{"compound": "clean (110) surface of InAs", "system": "reaction As(CH3)3(g) → As(CH3)2* + CH3* (dissociative adsorption; As(CH3)2 goes to the As atom and CH3 to the In atom) at two bonded surface atoms (bare In and bare As), 1.57 nm² cell", "method": "r2SCAN+rVV10", "TS distance between the two As atoms that become bonded [angstrom]": 3.38, "d(C–In) at the TS (bond formed) [angstrom]": 2.25, "R(As-C) in the transition-state geometry, bond broken [angstrom]": 3.05, "lower bound on ν‡ (imaginary mode, absolute value) [1/cm]": 107}